## L12 MgAg3 (Pm-3m, No. 221), single-crystalline, specularity parameter p = 0, average over crystal orientations
r2SCAN+SOC + a Boltzmann size-effect model results
remark: not checked against measurements; its bulk resistivity comes from a calculation that missed its lab check
square-wire resistivity at 295 K (5 nm wide): 20.2 μΩ cm
square-wire resistivity at 295 K (10 nm wide): 11.7 μΩ cm
square-wire resistivity at 295 K (20 nm wide): 7.30 μΩ cm
square-wire resistivity at 295 K (50 nm wide): 4.66 μΩ cm

## neutral Sn atom interacting with a neutral Hf atom in vacuum, lowest electronic state obtained, classical binary collision, repulsive part of the potential only, energy in the centre-of-mass frame
scalar-relativistic ωB97M-V results
remark: not checked against measurements
momentum-transfer cross section (at 100 eV): 5.56 Å²
momentum-transfer cross section (at 300 eV): 3.55 Å²
momentum-transfer cross section (at 1000 eV): 2.03 Å²
momentum-transfer cross section (at 3000 eV): 1.14 Å²